First-principles data

With HSE06 + spin-orbit coupling, we obtain for holes in LaGeS3 in P21/c a Seebeck coefficient S at T = 900 K and doping concentration 1e+18 cm⁻³ of 670 μV/K, a Seebeck coefficient S at T = 900 K and doping concentration 1e+19 cm⁻³ of 472 μV/K, a Seebeck coefficient S at T = 900 K and doping concentration 1e+20 cm⁻³ of 278 μV/K and a Seebeck coefficient S at T = 900 K and doping concentration 1e+21 cm⁻³ of 108 μV/K.
Calculations on valence-band holes in Cu2SiO3 in Imm2, orthorhombic with r2SCAN + spin-orbit coupling (remark: The undoped crystal's own electrons and holes change the coefficient by 10 μV/K or more up to 10¹⁸ per cm³ at 600 K and up to 10¹⁹ at 900 K, and the second set's often at heavier doping and lower temperature too. Those values, of which some even have their sign reversed, hang on the gap, and on giving electrons and holes the same relaxation time. r2SCAN usually makes a gap too narrow. HSE06 gives these bands a gap of 2.34 eV; The holes are so heavy that they may hop rather than move in bands, which the calculation assumes) yield a Seebeck coefficient S at T = 900 K and doping concentration 1e+18 cm⁻³ of -426 μV/K, a Seebeck coefficient S at T = 900 K and doping concentration 1e+19 cm⁻³ of 380 μV/K, a Seebeck coefficient S at T = 900 K and doping concentration 1e+20 cm⁻³ of 485 μV/K and a Seebeck coefficient S at T = 900 K and doping concentration 1e+21 cm⁻³ of 291 μV/K.